{"formula": "SiTa", "sg": "Fm-3m", "xc": "PBEsol+SOC", "density of states N(E) averaged over approximately EF ± 0.2 eV [states/eV per atom]": 0.619, "Fermi velocity averaged over the Fermi surface [10⁵ m/s]": 6.197}
{"formula": "GaIn₃S₄", "sg": "P3m1", "xc": "PBEsol+D3", "conduction-band effective mass [m0]": 0.14}
{"formula": "AgCl₂Li", "sg": "R-3m", "xc": "PBE+D3", "theoretical minimum vertical band gap [eV]": 2.886}
{"formula": "CN₂Zr₃", "sg": "P-3m1", "xc": "PET-OMAD-S (machine-learned potential)", "compression modulus [GPa]": 229}
{"formula": "BaH₂Te₂Ti", "sg": "Pmm2", "case": "(100) in-plane biaxial strain of +1.5%", "xc": "PBE", "theoretical bandgap [eV]": 0.17}
{"formula": "CaHf2O5", "sg": "Cmcm", "case": "-0.75% biaxial strain in the (001) plane", "xc": "MACE-MPA-0 (machine-learned potential)", "atomic volume [Å3/atom]": 14.7}
{"formula": "CGe₃SnTi₃", "sg": "Cm", "xc": "SCAN", "remark": "doubtful: it includes the strain energy of another functional's geometry", "E_form [eV per atom]": -0.12}
{"formula": "Ag₂Cu₃InSn₂", "sg": "Pm", "case": "at 1.5 GPa", "xc": "PET-OMAD-S (machine-learned potential)", "atomic volume [Å3/atom]": 17.2}
{"formula": "ε-niobium mononitride", "sg": "P6₃/mmc", "xc": "RPBE", "density of states N(E) averaged over approximately EF ± 0.2 eV [states/eV per atom]": 0.642}
{"formula": "GeSn", "sg": "I-4m2", "case": "under uniaxial strain of +1% in the [110] direction", "xc": "GFN1-xTB (tight binding)", "atomic volume [Å3/atom]": 20.1}
{"formula": "C₂GeSi₃", "sg": "Imm2", "xc": "PBE+D3", "E_form [eV per atom]": 0.14}
{"formula": "hafnium trisulphide (HfS₃)", "case": "2D sheet, +1.6% equibiaxial in-plane strain", "xc": "HSE06", "electron affinity χ [eV]": 4.49}
{"formula": "FeNi₃", "sg": "C2/m", "case": "(001) in-plane biaxial strain of +0.5%", "xc": "PBE", "density of states N(E) averaged over approximately EF ± 0.2 eV [states/eV per atom]": 1.236, "Fermi velocity averaged over the Fermi surface [10⁵ m/s]": 2.490, "spin polarization near EF [%]": -73.68, "largest local magnetic moment (spin contribution) [Bohr magnetons]": 2.731, "energy difference ΔE with respect to the unstrained lattice [meV atom⁻¹]": 0.469, "mean in-plane stress (negative in compression) [GPa]": 1.404, "experiment": "unstrained FeNi3 (Pm-3m): ordered moment = 3 μB (for Fe, ordered alloy, approximate value, neutron scattering)"}
{"formula": "GaIn₃Se₄", "sg": "P3m1", "case": "under uniaxial strain of +1% in the [0001] direction", "xc": "PBE+D3(BJ)", "lowest optical-branch frequency at the BZ center (negative for an imaginary mode) [cm^-1]": 17.90}
{"formula": "PtPdNi4", "sg": "R-3m", "xc": "PET-OMat-S (machine-learned potential)", "atomic volume [Å3/atom]": 13.4}
{"formula": "GaAl3O6", "sg": "Cm", "case": "+1.6% uniaxial strain along [001], other dimensions held", "xc": "PBEsol", "conduction-band effective mass [m0]": 0.34}